1. Pd2Tl2O7 [Fd-3m, cubic]: DFT-r2SCAN Tl 6s orbital occupancy per atom 0.8, normalized first moment of the occupied Tl 6s projected density of states about the VBM -5.32 eV, Tl 6p orbital occupancy per atom 0.7, normalized first moment of the occupied Tl 6p projected density of states about the VBM -3.22 eV, Pd 4d orbital occupancy per atom 7.8, normalized first moment of the occupied Pd 4d projected density of states about the VBM -3.66 eV
2. Al7Rh [Fm-3m, cubic]: DFT-r2SCAN Rh 4d orbital occupancy per atom 8.5, rhodium 4d band centre (filled states only, Fermi level at zero) -2.96 eV, Al 3p orbital occupancy per atom 2.1, aluminum 3p band centre (filled states only, Fermi level at zero) -4.56 eV
3. Al2Zn15Mg2 [R-3m, rhombohedral]: DFT-r2SCAN Zn 3d orbital occupancy per atom 10, zinc 3d band centre (filled states only, Fermi level at zero) -8.02 eV, Al 3p orbital occupancy per atom 3.3, aluminum 3p band centre (filled states only, Fermi level at zero) -3.92 eV
4. SnCuTb3S7 [P6_3, hexagonal]: DFT-r2SCAN S 3p orbital occupancy per atom 4.7, normalized first moment of the occupied S 3p projected density of states about the VBM -2.66 eV
5. C10H16N6O4S [P-1]: r2SCAN+rVV10 N 2p orbital occupancy per atom 3.7, normalized first moment of the occupied N 2p projected density of states about the VBM -4.78 eV, S 3p orbital occupancy per atom 1.4, normalized first moment of the occupied S 3p projected density of states about the VBM -6.68 eV
6. BiCo13La6 [I4/mcm, tetragonal]: DFT-r2SCAN La 5d orbital occupancy per atom 2.4, lanthanum 5d band centre (filled states only, Fermi level at zero) -1.77 eV, La 4f orbital occupancy per atom 0.2, lanthanum 4f band centre (filled states only, Fermi level at zero) -1.36 eV, Co 3d orbital occupancy per atom 7.7, cobalt 3d band centre (filled states only, Fermi level at zero) -2.60 eV
7. PuLaCs2Se4 [P2/m, monoclinic]: r2SCAN+rVV10 Pu 5f orbital occupancy per atom 5.3, normalized first moment of the occupied Pu 5f projected density of states about the VBM -0.67 eV, Se 4p orbital occupancy per atom 4.8, normalized first moment of the occupied Se 4p projected density of states about the VBM -2.19 eV
8. Cu4Ca3Ra2Tl2O12 [I4/mmm, tetragonal]: r2SCAN+U O 2p orbital occupancy per atom 5.1, normalized first moment of the occupied O 2p projected density of states about the VBM -2.97 eV